Relaxed structures from a DFT study of Zn on Ge's site at the perfect screw dislocation in Ge (Fd-3m)

They can include metastable forms and reference structures, such as a clean host or a free molecule. Learned potentials proposed many of the starting structures, and made any amorphous part.

The defect in the dipole's cell (Ge575Zn, charge -1, net moment 1 μB), relaxed in r2SCAN:
576
Lattice="21.2816 -19.7002 2.0054 20.7081 19.7002 -2.014 0 0 16.0607" pbc="T T T"
Ge 30.173 10.249 -1.01
Ge 27.839 9.476 -0.784
Ge 13.867 6.905 -0.655
Ge 13.871 9.364 -0.72
Ge 25.515 6.209 -0.585
Ge 16.189 10.207 -0.582
Ge 23.176 10.284 -0.574
Ge 25.488 13.588 -0.612
Ge 18.554 6.138 -0.489
Ge 20.869 6.982 -0.482
Ge 20.857 9.442 -0.527
Ge 16.185 12.669 -0.548
Ge 23.167 12.746 -0.519
Ge 18.501 13.508 -0.474
Ge 18.587 3.68 -0.34
Ge 18.476 15.968 -0.337
Ge 20.782 16.822 -0.315
Ge 20.718 19.278 -0.057
Ge 27.852 -0.334 0.035
Ge 16.447 0.379 -0.028
Ge 40.814 0.405 0
Ge 14.19 -0.474 0.054
Ge 5.838 0.472 0.086
Ge 30.103 0.564 0.258
Ge 25.767 -3.64 0.437
Ge 14.116 -2.938 0.378
Ge 5.715 2.922 0.376
Ge 36.069 3.623 0.391
Ge 33.755 2.756 0.51
Ge 28.078 -2.771 0.604
Ge 8.047 3.674 0.632
Ge 11.826 -6.296 0.746
Ge 11.837 -3.876 0.669
Ge 8.046 6.154 0.739
Ge 30.455 -6.954 0.895
Ge 31.353 6.968 0.871
Ge 31.36 9.428 0.945
Ge 30.461 -9.426 0.965
Ge 10.359 9.425 1.019
Ge 9.473 -6.99 1.08
Ge 10.36 6.956 1.097
Ge 32.774 -6.16 1.234
Ge 29.001 6.268 1.199
Ge 12.696 10.198 1.241
Ge 32.766 -3.681 1.342
Ge 28.985 3.85 1.272
Ge 26.678 10.285 1.277
Ge 26.674 12.754 1.342
Ge 7.065 -2.776 1.437
Ge 12.753 2.799 1.409
Ge 15.051 6.107 1.401
Ge 24.359 7.009 1.447
Ge 17.362 9.402 1.442
Ge 24.35 9.469 1.416
Ge 15.01 13.486 1.448
Ge 26.69 2.933 1.537
Ge 22.043 6.166 1.532
Ge 17.372 6.942 1.492
Ge 19.679 10.243 1.481
Ge 19.668 12.702 1.527
Ge 21.982 13.545 1.514
Ge 4.75 -3.643 1.56
Ge 35.102 -2.936 1.589
Ge 15.072 3.645 1.553
Ge 10.754 -0.568 1.677
Ge 19.763 2.856 1.702
Ge 22.07 3.705 1.675
Ge 21.95 16.003 1.661
Ge 34.986 -0.486 1.87
Ge 17.542 -0.452 2.041
Ge 24.425 -0.363 1.99
Ge 2.292 0.439 1.987
Ge 12.97 0.37 1.968
Ge 19.843 0.402 1.989
Ge 37.303 0.375 1.979
Ge 26.682 0.518 1.984
Ge 6.974 -0.34 2.116
Ge 20.04 -16.839 2.272
Ge 22.345 -15.983 2.297
Ge 22.267 -3.68 2.321
Ge 17.598 -2.909 2.285
Ge 37.253 2.824 2.349
Ge 22.322 -13.523 2.436
Ge 19.963 -6.993 2.446
Ge 15.29 -3.754 2.387
Ge 24.577 -2.816 2.386
Ge 4.543 3.742 2.39
Ge 17.656 -12.764 2.475
Ge 24.636 -12.68 2.515
Ge 17.65 -10.301 2.529
Ge 19.968 -9.455 2.489
Ge 15.302 -6.212 2.526
Ge 22.277 -6.144 2.462
Ge 15.335 -13.607 2.563
Ge 24.636 -10.218 2.553
Ge 26.96 -6.907 2.64
Ge 10.625 -2.894 2.616
Ge 32.536 3.634 2.64
Ge 12.986 -9.497 2.733
Ge 26.952 -9.369 2.697
Ge 12.989 -7.046 2.741
Ge 29.29 -6.088 2.839
Ge 29.279 -3.6 2.773
Ge 30.059 0.531 2.844
Ge 9.201 3.009 2.766
Ge 32.548 6.102 2.797
Ge 9.103 0.598 3.049
Ge 30.175 10.26 3.011
Ge 33.977 -7.048 3.24
Ge 8.299 -6.133 3.16
Ge 30.199 2.937 3.165
Ge 11.549 6.116 3.176
Ge 8.315 -3.658 3.282
Ge 11.553 3.645 3.319
Ge 27.846 7.009 3.271
Ge 13.863 9.4 3.301
Ge 27.844 9.471 3.263
Ge 31.619 -2.873 3.369
Ge 13.873 6.934 3.366
Ge 16.189 10.215 3.433
Ge 23.172 10.274 3.44
Ge 25.484 13.574 3.391
Ge 18.547 6.129 3.524
Ge 25.523 6.193 3.451
Ge 20.864 6.973 3.529
Ge 20.854 9.433 3.486
Ge 16.179 12.675 3.467
Ge 23.165 12.735 3.493
Ge 18.495 13.516 3.543
Ge 36.279 -3.755 3.591
Ge 3.545 -2.839 3.629
Ge 16.264 2.818 3.621
Ge 25.55 3.733 3.572
Ge 38.587 -2.911 3.693
Ge 23.243 2.887 3.702
Ge 18.577 3.669 3.67
Ge 18.47 15.977 3.682
Ge 20.776 16.826 3.705
Zn 28.008 -0.351 3.847
Ge 38.533 -0.452 3.933
Ge 3.38 -0.393 3.984
Ge 21.014 -0.417 4.026
Ge 16.308 0.371 3.993
Ge 23.301 0.429 3.991
Ge 33.989 0.366 4.012
Ge 40.835 0.401 3.988
Ge 20.695 19.28 3.986
Ge 13.989 -0.49 4.103
Ge 5.637 0.459 4.067
Ge 23.521 -16.807 4.277
Ge 18.859 -16.029 4.315
Ge 18.771 -3.728 4.31
Ge 21.077 -2.873 4.29
Ge 31.759 -0.53 4.257
Ge 18.792 -6.187 4.446
Ge 14.113 -2.939 4.392
Ge 5.712 2.923 4.393
Ge 36.061 3.644 4.422
Ge 18.832 -13.568 4.461
Ge 25.808 -13.5 4.526
Ge 21.148 -12.721 4.454
Ge 21.141 -10.26 4.499
Ge 23.458 -9.417 4.545
Ge 16.478 -7.028 4.521
Ge 23.457 -6.953 4.494
Ge 25.804 -3.631 4.457
Ge 14.165 -12.787 4.62
Ge 16.48 -9.487 4.553
Ge 25.772 -6.101 4.602
Ge 11.78 -3.69 4.645
Ge 33.745 2.796 4.553
Ge 28.128 -12.682 4.702
Ge 14.166 -10.332 4.69
Ge 28.13 -10.223 4.72
Ge 11.781 -6.17 4.748
Ge 28.098 -2.714 4.687
Ge 7.991 3.861 4.688
Ge 8.001 6.282 4.77
Ge 30.461 -6.975 4.907
Ge 31.349 6.937 4.87
Ge 30.458 -9.438 4.974
Ge 10.363 9.433 5.036
Ge 31.353 9.405 4.954
Ge 9.466 -6.973 5.107
Ge 10.356 6.971 5.105
Ge 32.819 -6.29 5.235
Ge 29.037 6.113 5.22
Ge 32.828 -3.869 5.305
Ge 29.033 3.623 5.296
Ge 12.694 10.213 5.286
Ge 26.659 10.307 5.29
Ge 7.074 -2.818 5.419
Ge 15.049 6.091 5.414
Ge 24.343 9.466 5.433
Ge 26.657 12.765 5.362
Ge 12.763 2.76 5.456
Ge 22.034 6.166 5.546
Ge 17.37 6.936 5.508
Ge 24.349 7.004 5.463
Ge 17.362 9.399 5.455
Ge 19.681 10.241 5.494
Ge 19.672 12.702 5.538
Ge 15.014 13.486 5.473
Ge 21.989 13.548 5.526
Ge 4.756 -3.664 5.561
Ge 35.108 -2.939 5.602
Ge 26.706 2.843 5.569
Ge 15.08 3.623 5.573
Ge 9.071 0.551 5.691
Ge 19.754 2.857 5.714
Ge 22.062 3.707 5.682
Ge 21.961 16.009 5.672
Ge 26.837 0.357 5.848
Ge 35.194 -0.477 5.929
Ge 17.536 -0.457 6.005
Ge 6.856 -0.389 5.98
Ge 24.507 -0.387 6.03
Ge 19.82 0.4 5.974
Ge 37.449 0.375 6.01
Ge 12.852 0.325 6.132
Ge 2.288 0.436 6.055
Ge 20.044 -16.844 6.282
Ge 22.35 -15.995 6.308
Ge 22.25 -3.692 6.335
Ge 17.588 -2.912 6.29
Ge 22.325 -13.534 6.449
Ge 15.283 -3.761 6.406
Ge 24.558 -2.842 6.382
Ge 37.274 2.819 6.354
Ge 4.539 3.74 6.403
Ge 17.656 -12.756 6.494
Ge 24.64 -12.692 6.531
Ge 17.65 -10.296 6.547
Ge 19.967 -9.454 6.507
Ge 19.959 -6.996 6.466
Ge 15.299 -6.22 6.533
Ge 22.274 -6.151 6.476
Ge 15.339 -13.596 6.592
Ge 24.632 -10.233 6.567
Ge 26.951 -6.953 6.645
Ge 9.201 2.875 6.633
Ge 12.975 -9.503 6.716
Ge 26.956 -9.418 6.706
Ge 12.977 -7.041 6.705
Ge 29.273 -3.707 6.716
Ge 32.498 3.625 6.692
Ge 10.627 -3.022 6.778
Ge 32.519 6.101 6.818
Ge 29.281 -6.162 6.864
Ge 31.705 -0.615 6.908
Ge 30.17 10.243 7.019
Ge 10.723 -0.613 7.063
Ge 8.277 -6.13 7.185
Ge 31.617 -3.027 7.229
Ge 11.528 6.111 7.183
Ge 27.837 7.009 7.229
Ge 27.837 9.464 7.244
Ge 33.975 -7.031 7.304
Ge 8.276 -3.66 7.33
Ge 30.181 2.855 7.343
Ge 11.511 3.637 7.302
Ge 13.871 9.363 7.31
Ge 13.867 6.904 7.375
Ge 16.188 10.207 7.448
Ge 25.487 13.588 7.418
Ge 18.553 6.137 7.542
Ge 25.525 6.173 7.451
Ge 20.868 6.98 7.547
Ge 20.856 9.441 7.504
Ge 23.175 10.283 7.456
Ge 16.186 12.667 7.482
Ge 23.166 12.746 7.512
Ge 36.279 -3.757 7.604
Ge 3.567 -2.842 7.634
Ge 16.281 2.825 7.647
Ge 25.544 3.706 7.575
Ge 18.501 13.508 7.557
Ge 38.583 -2.91 7.72
Ge 23.229 2.883 7.708
Ge 18.586 3.679 7.689
Ge 18.477 15.967 7.694
Ge 20.783 16.823 7.715
Ge 33.834 0.314 7.868
Ge 38.539 -0.456 8.004
Ge 3.52 -0.393 8.006
Ge 20.969 -0.423 8.023
Ge 27.818 -0.409 8.029
Ge 16.447 0.378 8.002
Ge 23.264 0.425 7.971
Ge 40.818 0.405 8.033
Ge 20.722 19.278 7.974
Ge 14.189 -0.474 8.084
Ge 5.838 0.471 8.116
Ge 23.514 -16.806 8.303
Ge 18.87 -16.022 8.326
Ge 18.755 -3.728 8.323
Ge 21.06 -2.878 8.3
Ge 30.043 0.53 8.293
Ge 14.115 -2.939 8.408
Ge 5.714 2.92 8.406
Ge 36.067 3.62 8.422
Ge 18.84 -13.564 8.473
Ge 21.153 -12.72 8.465
Ge 21.143 -10.262 8.512
Ge 16.464 -7.032 8.538
Ge 23.453 -6.96 8.509
Ge 18.779 -6.188 8.461
Ge 25.755 -3.661 8.453
Ge 33.752 2.752 8.539
Ge 25.809 -13.501 8.551
Ge 14.143 -12.781 8.639
Ge 16.47 -9.492 8.57
Ge 23.46 -9.419 8.558
Ge 25.772 -6.123 8.609
Ge 28.08 -2.824 8.619
Ge 14.143 -10.312 8.704
Ge 11.836 -3.878 8.699
Ge 8.046 3.671 8.663
Ge 28.122 -12.666 8.77
Ge 28.126 -10.212 8.767
Ge 11.825 -6.299 8.776
Ge 8.046 6.151 8.77
Ge 30.467 -6.989 8.93
Ge 31.347 6.962 8.897
Ge 30.466 -9.45 9.002
Ge 31.356 9.424 8.975
Ge 9.471 -6.994 9.11
Ge 10.362 6.949 9.132
Ge 10.362 9.415 9.057
Ge 28.994 6.264 9.228
Ge 32.779 -6.171 9.265
Ge 28.985 3.842 9.298
Ge 12.697 10.193 9.273
Ge 26.677 10.282 9.303
Ge 32.775 -3.69 9.356
Ge 12.751 2.8 9.439
Ge 15.05 6.107 9.431
Ge 24.35 9.465 9.443
Ge 26.674 12.752 9.37
Ge 7.065 -2.776 9.468
Ge 17.37 6.943 9.522
Ge 24.359 7.001 9.471
Ge 17.361 9.402 9.472
Ge 19.678 10.243 9.511
Ge 15.013 13.484 9.478
Ge 21.981 13.547 9.544
Ge 4.75 -3.643 9.59
Ge 35.107 -2.938 9.617
Ge 26.705 2.904 9.599
Ge 15.069 3.645 9.583
Ge 22.041 6.164 9.561
Ge 19.668 12.702 9.558
Ge 10.753 -0.569 9.706
Ge 19.76 2.855 9.733
Ge 22.067 3.703 9.703
Ge 21.95 16.005 9.691
Ge 34.985 -0.487 9.896
Ge 24.374 -0.399 10.035
Ge 2.295 0.439 10.018
Ge 12.968 0.371 9.998
Ge 19.833 0.401 10.024
Ge 26.637 0.441 9.959
Ge 37.304 0.373 10.009
Ge 17.534 -0.454 10.075
Ge 6.975 -0.341 10.146
Ge 20.04 -16.84 10.302
Ge 22.345 -15.984 10.328
Ge 22.238 -3.697 10.345
Ge 17.593 -2.912 10.316
Ge 15.286 -3.757 10.419
Ge 24.545 -2.846 10.393
Ge 37.255 2.822 10.378
Ge 4.544 3.742 10.42
Ge 22.321 -13.525 10.467
Ge 17.653 -12.767 10.506
Ge 24.635 -12.683 10.546
Ge 19.964 -9.461 10.519
Ge 19.955 -7 10.476
Ge 22.269 -6.155 10.489
Ge 15.332 -13.611 10.594
Ge 17.646 -10.305 10.56
Ge 24.635 -10.222 10.583
Ge 15.299 -6.214 10.557
Ge 10.625 -2.895 10.645
Ge 26.951 -9.378 10.727
Ge 26.957 -6.919 10.666
Ge 32.544 3.634 10.676
Ge 12.982 -9.501 10.763
Ge 12.986 -7.05 10.771
Ge 29.309 -3.656 10.751
Ge 9.201 3.007 10.797
Ge 32.542 6.104 10.825
Ge 29.297 -6.128 10.867
Ge 30.098 0.582 10.939
Ge 30.174 10.261 11.041
Ge 9.103 0.597 11.081
Ge 8.298 -6.134 11.189
Ge 30.193 2.993 11.222
Ge 11.549 6.113 11.21
Ge 33.981 -7.053 11.27
Ge 8.315 -3.658 11.312
Ge 27.843 7.015 11.3
Ge 13.864 9.399 11.334
Ge 27.842 9.475 11.291
Ge 31.627 -2.9 11.388
Ge 11.552 3.643 11.352
Ge 13.873 6.933 11.398
Ge 25.484 13.575 11.419
Ge 25.521 6.195 11.477
Ge 20.853 9.435 11.515
Ge 16.189 10.215 11.465
Ge 23.171 10.279 11.464
Ge 16.18 12.675 11.499
Ge 23.164 12.738 11.52
Ge 36.28 -3.758 11.621
Ge 25.542 3.736 11.604
Ge 18.545 6.13 11.553
Ge 20.861 6.975 11.558
Ge 18.495 13.517 11.574
Ge 38.588 -2.912 11.723
Ge 3.545 -2.838 11.659
Ge 16.261 2.817 11.65
Ge 23.236 2.89 11.734
Ge 18.573 3.67 11.699
Ge 18.469 15.977 11.713
Ge 20.775 16.827 11.735
Ge 27.974 -0.336 11.91
Ge 38.536 -0.453 11.962
Ge 3.382 -0.393 12.015
Ge 16.301 0.371 12.025
Ge 23.288 0.435 12.033
Ge 33.971 0.369 12.031
Ge 40.837 0.402 12.017
Ge 20.696 19.281 12.016
Ge 13.984 -0.49 12.134
Ge 21.004 -0.42 12.061
Ge 5.638 0.46 12.098
Ge 23.522 -16.807 12.307
Ge 18.86 -16.028 12.345
Ge 18.766 -3.73 12.341
Ge 21.073 -2.876 12.322
Ge 31.757 -0.574 12.314
Ge 14.112 -2.939 12.423
Ge 5.713 2.923 12.424
Ge 18.833 -13.567 12.491
Ge 21.149 -12.719 12.484
Ge 21.142 -10.257 12.529
Ge 23.456 -6.949 12.524
Ge 18.79 -6.189 12.477
Ge 25.748 -3.633 12.471
Ge 36.066 3.643 12.451
Ge 25.808 -13.5 12.557
Ge 16.478 -9.49 12.584
Ge 23.461 -9.412 12.575
Ge 16.476 -7.03 12.552
Ge 25.777 -6.102 12.627
Ge 28.066 -2.771 12.599
Ge 33.748 2.799 12.59
Ge 14.163 -12.791 12.651
Ge 28.129 -12.683 12.733
Ge 14.163 -10.334 12.72
Ge 11.78 -3.69 12.676
Ge 7.992 3.861 12.719
Ge 28.13 -10.225 12.751
Ge 11.78 -6.17 12.778
Ge 8.002 6.282 12.801
Ge 30.465 -6.98 12.944
Ge 31.355 6.948 12.904
Ge 30.459 -9.442 13.01
Ge 31.356 9.414 12.984
Ge 9.465 -6.972 13.136
Ge 10.356 6.972 13.138
Ge 10.363 9.434 13.07
Ge 32.823 -6.296 13.265
Ge 32.829 -3.876 13.341
Ge 29.038 6.148 13.256
Ge 12.694 10.214 13.318
Ge 26.659 10.312 13.32
Ge 7.075 -2.817 13.449
Ge 29.043 3.672 13.352
Ge 15.05 6.091 13.445
Ge 26.658 12.768 13.391
Ge 12.764 2.759 13.487
Ge 17.37 6.936 13.539
Ge 24.344 7.02 13.485
Ge 17.362 9.399 13.486
Ge 24.341 9.476 13.456
Ge 19.682 10.242 13.524
Ge 15.013 13.487 13.503
Ge 4.757 -3.664 13.591
Ge 35.11 -2.94 13.631
Ge 26.709 2.918 13.618
Ge 15.079 3.623 13.604
Ge 22.032 6.171 13.574
Ge 19.673 12.703 13.568
Ge 21.99 13.549 13.556
Ge 9.071 0.551 13.723
Ge 19.75 2.859 13.741
Ge 22.056 3.712 13.715
Ge 21.961 16.01 13.702
Ge 35.186 -0.476 13.949
Ge 26.848 0.474 13.944
Ge 17.531 -0.457 14.034
Ge 6.857 -0.389 14.011
Ge 24.523 -0.378 14.046
Ge 19.812 0.403 14.006
Ge 37.444 0.375 14.032
Ge 2.288 0.437 14.085
Ge 12.852 0.325 14.164
Ge 20.047 -16.843 14.312
Ge 22.352 -15.992 14.338
Ge 17.591 -2.911 14.323
Ge 15.285 -3.76 14.437
Ge 22.256 -3.68 14.367
Ge 24.569 -2.826 14.426
Ge 37.277 2.82 14.385
Ge 4.541 3.743 14.433
Ge 22.328 -13.532 14.48
Ge 17.658 -12.754 14.524
Ge 19.97 -9.45 14.538
Ge 19.965 -6.99 14.496
Ge 22.281 -6.142 14.509
Ge 15.339 -13.595 14.622
Ge 24.642 -12.687 14.561
Ge 17.652 -10.294 14.577
Ge 24.635 -10.227 14.598
Ge 15.301 -6.218 14.564
Ge 12.978 -9.498 14.747
Ge 26.96 -9.409 14.735
Ge 12.979 -7.037 14.735
Ge 26.952 -6.941 14.676
Ge 29.262 -3.642 14.749
Ge 9.202 2.876 14.664
Ge 32.508 3.64 14.724
Ge 10.627 -3.021 14.809
Ge 29.274 -6.117 14.874
Ge 31.722 -0.611 14.939
Ge 32.527 6.113 14.851
Ge 10.724 -0.612 15.096
Ge 8.278 -6.128 15.215
Ge 11.529 6.11 15.214
Ge 33.973 -7.029 15.339
Ge 31.623 -3.017 15.262
Ge 11.512 3.636 15.333
Ge 27.836 7.026 15.268
Ge 8.276 -3.659 15.361
Ge 30.198 2.88 15.376
Ge 36.276 -3.756 15.637
Ge 25.526 3.762 15.608
Ge 38.581 -2.91 15.749
Ge 3.567 -2.842 15.664
Ge 16.282 2.825 15.677
Ge 23.228 2.892 15.736
Ge 33.847 0.321 15.897
Ge 38.533 -0.455 16.03
Ge 3.52 -0.392 16.037
Ge 20.981 -0.416 16.043
Ge 23.282 0.436 15.999
Ge 23.515 -16.804 16.333
Ge 21.075 -2.869 16.337
Ge 18.872 -16.021 16.356
Ge 18.767 -3.721 16.354
Ge 18.841 -13.562 16.503
Ge 21.155 -12.717 16.495
Ge 21.147 -10.257 16.543
Ge 23.46 -6.949 16.542
Ge 18.785 -6.182 16.492
Ge 25.81 -13.498 16.581
Ge 16.474 -9.487 16.6
Ge 23.463 -9.411 16.589
Ge 16.469 -7.027 16.568
Ge 25.779 -6.106 16.643
Ge 14.149 -12.773 16.67
Ge 14.148 -10.305 16.734
Ge 28.123 -12.66 16.799
Ge 28.127 -10.204 16.797
